- Zr2PtAl3 [R-3m]: r2SCAN d(log moment)/d(log volume) 2.32, bulk modulus 146 GPa